[ωB97M-V//ωB97X-D3(BJ)] gas-phase dissociative ionization e⁻ + As(SiMe3)Cl2 → AsCl2⁺ + SiMe3 + 2 e⁻ (remark: not checked against measurements): thermochemical threshold at 0 K = 11.41 eV
[PBE0-D3(BJ)//ωB97X-D3(BJ)] gas-phase ion-pair formation e⁻ + GaMe2(OiPr) → GaMe2⁺ + OiPr⁻ + e⁻ (remark: not checked against measurements): thermochemical threshold at 0 K = 8.23 eV
[r²SCAN-D4//ωB97X-D3(BJ)] Pt(PF3)⁻ formation through loss of neutral PF3 in DEA to gaseous Pt(PF3)2 (remark: not checked against measurements): thermochemical threshold at 0 K = 0.62 eV
[ωB97M-V//ωB97X-D3(BJ)] the gas-phase ion-pair formation e⁻ + CH2 → CH⁺ + H⁻ + e⁻ (remark: not checked against measurements): thermochemical threshold at 0 K = 14.20 eV
[CCSD(T)//ωB97X-D3(BJ)] gas-phase dissociative electron attachment e⁻ + (CH2SiCl2)2 → C2H4Cl3Si2 (SMILES Cl[Si]1C[Si](Cl)(Cl)C1) + Cl⁻, parent molecule: 1,1,3,3-tetrachloro-1,3-disilacyclobutane (remark: not checked against measurements): thermochemical threshold at 0 K = 1.21 eV
[B2GP-PLYP-D3(BJ)//ωB97X-D3(BJ)] gas-phase dissociative ionization e⁻ + GaCl2(Me-amd) → GaCl2 + Me-amd⁺ (rearranged) + 2 e⁻, Me-amd: N,N'-dimethylacetamidinato (remark: not checked against measurements): thermochemical threshold at 0 K = 12.43 eV
[ωB97M-V//ωB97X-D3(BJ)] gas-phase reaction e + TaF3 → TaF2 + F⁺ + 2e (remark: not checked against measurements; a ground state's spin is unsure): thermochemical threshold at 0 K = 24.13 eV
[ωB97M-V//ωB97X-D3(BJ)] gas-phase dissociative electron attachment e⁻ + MoCl4(NCMe)2 → MoCl3(NCMe)2 + Cl⁻, NCMe: acetonitrile (remark: not checked against measurements): thermochemical threshold at 0 K = -0.81 eV
[r²SCAN-D4//ωB97X-D3(BJ)] gas-phase negative ion formation via e⁻ + CoH2Cl → CoHCl + H⁻ (remark: not checked against measurements; a ground state's spin is unsure; a species has a lower, rearranged form): thermochemical threshold at 0 K = 0.48 eV
[CCSD(T)//ωB97X-D3(BJ)] ion-pair production in the gas phase (e + AlHFCl → AlFCl⁺ + H⁻ + e) (remark: not checked against measurements): thermochemical threshold at 0 K = 11.09 eV
[ωB97M-V//ωB97X-D3(BJ)] gas-phase negative ion formation via e⁻ + Ga(O)H → GaH + O⁻ (remark: not checked against measurements): thermochemical threshold at 0 K = 2.69 eV
[B2GP-PLYP-D3(BJ)//ωB97X-D3(BJ)] reaction BF(NH3)(g) + e⁻ → BF⁺(g) + NH3(g) + 2e⁻ (remark: not checked against measurements): thermochemical threshold at 0 K = 10.92 eV
[r²SCAN-D4//ωB97X-D3(BJ)] gas-phase reaction e + CH3CF2 → CH3CF + F⁺ + 2e, parent molecule: 1,1-difluoroethyl radical (remark: not checked against measurements): thermochemical threshold at 0 K = 22.51 eV
[r²SCAN-D4//ωB97X-D3(BJ)] the gas-phase ion-pair formation e⁻ + WCp(CO)2(NO) → W(CO)2(NO)⁺ + Cp⁻ + e⁻ (remark: not checked against measurements): thermochemical threshold at 0 K = 10.87 eV
[r²SCAN-D4//ωB97X-D3(BJ)] gas-phase dissociative ionization e⁻ + SiMeI → SiI + CH3⁺ + 2 e⁻ (remark: not checked against measurements): thermochemical threshold at 0 K = 12.92 eV
[PBE0-D3(BJ)//ωB97X-D3(BJ)] gas-phase dissociative electron attachment e⁻ + CoCp(CO)2 → CoCp(CO)⁻ + CO (remark: not checked against measurements; the double hybrid and the other functionals disagree): thermochemical threshold at 0 K = 0.54 eV